Computed values

| formula | space group | case | experimental value | method | remark | electron affinity [eV] |
|---|---|---|---|---|---|---|
| As2Se3 | R-3m | sheet, 1 layer | - | PBE+D3(BJ) | - | 4.54 |
| 1T-SnSe2 | P-3m1 | sheet, 2 layers | SnSe2 (P-3m1): electron affinity = 5.18 eV (n-type) | r2SCAN+rVV10 | - | 5.32 |
| (001) rock salt PbS surface | - | slab thickness = 14.7 Å | PbS (Fm-3m): electron affinity = 4.6 eV (300 K) | HSE06@PBE | - | 3.36 |
| InGaSSe | R3m | sheet, 3 layers | - | r2SCAN+rVV10 | doubtful | 4.51 |